Computed values

hexagonal NbN(10$\bar{1}$0)/hexagonal BeO(11$\bar{2}$0) stack by r2SCAN+rVV10 with HSE06 band edges (remark: this method failed a lab check: a barrier's change between two metals on one substrate) -> electron barrier 6.71 eV, hole barrier 2.89 eV
film of Si$_{0.8}$Sc$_{0.2}$O$_{1.63}$N$_{0.18}$ on 4H-SiC by r2SCAN with hybrid band edges (remark: a learned potential made the glass; this method failed a lab check: barrier for electrons) -> electron barrier 2.49 eV
Sr-terminated SrHfO$_{3}$(101) (orthorhombic perovskite type)/Zr(0001) interface by r2SCAN+rVV10 with HSE06 band edges -> electron barrier 1.32 eV
cubic LaRu$_{2}$(100)/cubic CaO(100) stack by r2SCAN+rVV10 with HSE06 band edges (remark: this method failed a lab check: a barrier's change between two metals on one substrate) -> electron barrier 1.88 eV, hole barrier 3.43 eV
interface between C$_{49}$-TiSi$_{2}$ and AlAs(001) by r2SCAN with HSE06 band edges (remark: this method failed a lab check: a barrier's change between two contacts on one III–V crystal; this method failed a lab check: a barrier's change between two nitrides or other such compounds on Si or Ge) -> electron barrier 1.04 eV, hole barrier 0.957 eV
Al on CdSe(0001) by r2SCAN with HSE06 band edges (remark: this method failed a lab check: a barrier's change between two contacts on one III–V crystal; this method failed a lab check: a barrier's change between two nitrides or other such compounds on Si or Ge) -> electron barrier -0.377 eV, hole barrier 1.79 eV [experimental value: Al on CdSe: Schottky barrier for electrons = 0.36 eV (n-type)]
cubic Ir(110)/tetragonal Sr$_{3}$Ti$_{2}$O$_{7}$(001) stack, lattice match 2 by r2SCAN+rVV10 with HSE06 band edges (remark: this method failed a lab check: a barrier's change between two metals on one substrate) -> electron barrier 0.474 eV, hole barrier 2.98 eV
single-layer antimonene in contact with Al(110) by r2SCAN+rVV10 with HSE06 band edges (remark: this method failed a lab check: a barrier's change between two contacts, against spectra) -> electron barrier 0.724 eV, hole barrier 0.745 eV
monolayer TiS3 on TaC(100) by r2SCAN+rVV10 with HSE06 band edges (remark: the sheet didn't stay whole; this method failed a lab check: a barrier's change between two contacts, against spectra) -> electron barrier 0.0432 eV, hole barrier 1.07 eV
Pmmn Cu3Sn(100) on F-43m ZnS(110) by r2SCAN+rVV10 with HSE06 band edges (remark: this method failed a lab check: a barrier's change between two metals on one substrate) -> electron barrier 1.39 eV, hole barrier 2.02 eV
interface between Rh$_{2}$Si and ZnS(001) by r2SCAN with HSE06 band edges (remark: this method failed a lab check: a barrier's change between two contacts on one III–V crystal; this method failed a lab check: a barrier's change between two nitrides or other such compounds on Si or Ge) -> electron barrier 1.37 eV, hole barrier 1.99 eV
CsCl-type PrCd(100)/hexagonal AlN(10$\bar{1}$0) stack, lattice match 4 by r2SCAN+rVV10 with HSE06 band edges (remark: this method failed a lab check: a barrier's change between two metals on one substrate; 4f levels left out) -> electron barrier 2.35 eV, hole barrier 3.29 eV
I4/mcm CoSn2(101) on R-3 In6WO12(12-3-1) by r2SCAN+rVV10 with HSE06 band edges (remark: this method failed a lab check: a barrier's change between two metals on one substrate) -> electron barrier 0.460 eV, hole barrier 3.26 eV
fcc Au(111)/orthorhombic GeF$_{2}$(101) stack by r2SCAN+rVV10 with HSE06 band edges (remark: this method failed a lab check: a barrier's change between two metals on one substrate) -> electron barrier 2.41 eV, hole barrier 2.73 eV
α-MoB(001)/rock-salt MgO(100) stack by r2SCAN+rVV10 with HSE06 band edges (remark: this method failed a lab check: a barrier's change between two metals on one substrate) -> electron barrier 3.69 eV, hole barrier 3.00 eV
cubic PtAl(100)/cubic SrS(100) stack by r2SCAN+rVV10 with HSE06 band edges (remark: this method failed a lab check: a barrier's change between two metals on one substrate) -> electron barrier 1.16 eV, hole barrier 2.25 eV